- InGaZnO4 (amorphous), Zn atom (bonded to 4 O; to 3 O without the defect; 3.12 Å from the defect) at interstitial H (charge -1; as a hydroxyl; nearest metals Ga at 2.4 Å, In at 2.5 Å, In at 2.7 Å, In at 2.9 Å and In at 3.1 Å): HSE06 on r2SCAN geometries (remark: such values missed their lab check; a learned potential made the glass; metals trap two of the electrons, and in HSE06 such forms are almost never as stable as charge +1; includes a lasting rearrangement of the glass) quadrupole coupling C_Q of ⁶⁷Zn 19.3 MHz